First-principles data

HgO (P3221), (0001) plane strained biaxially by +0.75% by HSE06@PBE => computed band gap 2.22 eV [measured: unstrained HgO (Pnma): band gap 2.15 eV (300 K)]
Au2InPd3Sn2 (Pmm2) by GGA-PBEsol => computed band gap 0.00 eV